Simulation summary

Cu<sub>2</sub>Sn<sub>2</sub>Sr (space group C2/m) by DFT (r2SCAN) → colour CIELAB (L*) 75, colour CIELAB (a*) 0.00, colour CIELAB (b*) 1, colour CIELAB (C*) 1
C<sub>3</sub>S<sub>6</sub>ScTa<sub>6</sub> (space group C2/m) by DFT (r2SCAN) → absorption of a small sphere in water (400 to 700 nm) 17 μm²/μm³, absorption of a small sphere in water (700 to 1350 nm) 9.2 μm²/μm³
AlIrNiTa (space group F-43m) by DFT (r2SCAN) → mean Bader charge (Ta) 1.44 e, mean Bader charge (Ni) -0.57 e, mean Bader charge (Ir) -2.76 e, mean Bader charge (Al) 1.90 e
UMoO4 (space group Cmmm) by hybrid DFT (HSE06) → calculated band gap 1.34 eV
As<sub>3</sub>Ni<sub>5</sub>Sr (space group Cmcm) by DFT (r2SCAN) → interband ε2 (3 eV) 7.5, interband ε2 (5 eV) 7.2
C<sub>7</sub>H<sub>15</sub>B<sub>10</sub>CoS<sub>2</sub> (space group P-1) by r²SCAN+rVV10 → mean Bader basin volume (Co) 12.8 Å³, mean Bader basin volume (B) 6.0 Å³, mean Bader basin volume (C) 10.5 Å³, mean Bader basin volume (H) 9.6 Å³, mean Bader basin volume (S) 28.9 Å³
Ba<sub>3</sub>Mn<sub>3</sub>N<sub>5</sub> (space group P-1) by DFT (r2SCAN) → largest spin moment within a sphere 3.23 μB
LiTlNpCl6 (space group P-31c) by r²SCAN+U → field gradient Vzz (Li) -0.009 ×10²¹ V/m², field gradient's asymmetry (Li) 0.00, quadrupole coupling size (Li) 0.0088 MHz, highest NQR line (Li) 0.0044 MHz, field gradient Vzz (Tl) -4.01 ×10²¹ V/m², field gradient's asymmetry (Tl) 0.00
BiMg<sub>2</sub>O<sub>4</sub> (space group Fd-3m) by hybrid DFT (HSE06) → calculated least direct gap 1.29 eV
O<sub>8</sub>S<sub>2</sub>Sb (space group P-3m1) by r²SCAN+rVV10 → plasma frequency 1.89 eV, rms Fermi velocity 3.23 ×10⁵ m/s, resistivity times mean free path 44.7 ×10⁻¹⁶ Ω m², lowest plasma frequency 0.35 eV, highest plasma frequency 2.30 eV, resistivity times mean free path along best axis 30.2 ×10⁻¹⁶ Ω m²
Al<sub>5</sub>Co<sub>2</sub>CuTi<sub>2</sub> (space group P4/mbm) by DFT (r2SCAN) → unscreened plasma energy of free electrons 2.34 eV, least unscreened plasma energy over polarisations 2.27 eV, lowest plasmon 16.91 eV, plasmonic quality −ε1/ε2 at 633 nm 0.15, sunlight absorbed by an opaque piece 41 %, daylight through a 10 nm film 23 %
NpO<sub>6</sub>RbW (space group Imma) by DFT (r2SCAN) → formation energy -2.68 eV/atom
C<sub>16</sub>H<sub>20</sub>N<sub>8</sub>O<sub>8</sub>Zn (space group P-1) by r²SCAN+rVV10 shifted to the HSE06 gap → onset of direct absorption at 1 per μm 4.04 eV, calculated onset above band gap 0.14 eV, onset of direct absorption at 10 per μm 4.12 eV, direct absorption at 589 nm 0.00 per μm, efficiency of an ideal solar cell 0.5 μm thick by direct absorption 0.0 %
cubic Laves phase Fe<sub>2</sub>Y by DFT (r2SCAN) → calculated band gap 0.00 eV
AlGa<sub>8</sub> (space group P-1) by DFT (r2SCAN) → bulk modulus 61 GPa
RhRu<sub>2</sub>Zr<sub>4</sub> (space group R-3m) by DFT (r2SCAN) → formation energy -0.59 eV/atom
Ca<sub>2</sub>Ru<sub>2</sub>SiSn (space group P4mm) by DFT (r2SCAN) → mean Bader basin volume (Ca) 15.4 Å³, mean Bader basin volume (Ru) 21.6 Å³, mean Bader basin volume (Sn) 33.2 Å³, mean Bader basin volume (Si) 24.7 Å³
SmNiSi3 (space group Cmmm) by DFT (r2SCAN) → colour CIELAB (L*) 77, colour CIELAB (a*) 0.00, colour CIELAB (b*) 1, colour CIELAB (C*) 1
AuIn (space group Cmcm) by DFT (r2SCAN) → states at the Fermi level 0.29 per eV per atom
Cs<sub>2</sub>I<sub>4</sub>Mn (space group P2<sub>1</sub>/m) by r²SCAN+U+rVV10 shifted to the HSE06 gap → onset of direct absorption at 1 per μm 4.49 eV, calculated onset above band gap 0.08 eV, onset of direct absorption at 10 per μm 4.97 eV, direct absorption at 589 nm 0.00 per μm, efficiency of an ideal solar cell 0.5 μm thick by direct absorption 0.0 %
CrMnAl2 (space group P4mm) by DFT (r2SCAN) → field gradient Vzz (Cr) -1.15 ×10²¹ V/m², field gradient's asymmetry (Cr) 0.00, quadrupole coupling size (Cr) 4.17 MHz, highest NQR line (Cr) 2.08 MHz, field gradient Vzz (Mn) 0.34 ×10²¹ V/m², field gradient's asymmetry (Mn) 0.00
Ga<sub>2</sub>Ir<sub>3</sub>La<sub>3</sub> (space group Cmcm) by DFT (r2SCAN) → nearest neighbours (Ir–Ga) 2.56 Å, nearest neighbours (La–Ir) 2.88 Å
Ba<sub>2</sub>BrCuO<sub>2</sub> (space group R-3m) by hybrid DFT (HSE06) → calculated least direct gap 3.82 eV, calculated band gap with spin-orbit coupling 3.81 eV
InRhZn<sub>2</sub> (space group I-4m2) by DFT (r2SCAN) → volume 15.3 Å³/atom
AgSe<sub>2</sub>Te (space group P4/mmm) by r²SCAN+rVV10 → colour CIELAB (L*) 95, colour CIELAB (a*) -1, colour CIELAB (b*) 4, colour CIELAB (C*) 5
Au<sub>3</sub>In<sub>8</sub>La<sub>3</sub> (space group C2/m) by DFT (r2SCAN) → states at the Fermi level 0.40 per eV per atom
α-ThC2 (space group C2/c) by DFT (r2SCAN) → mean Bader charge (Th) 2.19 e, mean Bader charge (C) -1.09 e
Au<sub>8</sub>Ga<sub>2</sub>Mn (space group P-1) by DFT (r2SCAN) → mean Bader charge (Mn) 1.09 e, mean Bader charge (Au) -0.33 e, mean Bader charge (Ga) 0.78 e
Ge<sub>2</sub>PtS<sub>2</sub>Te<sub>2</sub> (space group C2/m) by hybrid DFT (HSE06) → calculated least direct gap 0.92 eV, calculated band gap with spin-orbit coupling 0.42 eV, calculated least direct gap with spin-orbit coupling 0.85 eV
K5PaF9 (space group Cmc21) by DFT (r2SCAN) → electrons per atom (filled shells, K 3p) 6.0, band centre from the valence band top (filled shells, K 3p) -14.76 eV, electrons per atom (filled shells, Pa 6d) 1.1, band centre from the valence band top (filled shells, Pa 6d) -7.23 eV, electrons per atom (filled shells, Pa 5f) 1.6, band centre from the valence band top (filled shells, Pa 5f) -2.53 eV
ZrRuAl3 (space group Pm-3m) by DFT (r2SCAN) → field gradient Vzz (Zr) 11.9 ×10²¹ V/m², field gradient's asymmetry (Zr) 0.00, quadrupole coupling size (Zr) 50.7 MHz, highest NQR line (Zr) 15.2 MHz, field gradient Vzz (Ru) 3.36 ×10²¹ V/m², field gradient's asymmetry (Ru) 0.00
CuTi3S6 (space group R-3) by DFT (r2SCAN) → colour CIELAB (L*) 66, colour CIELAB (a*) -2, colour CIELAB (b*) 6, colour CIELAB (C*) 7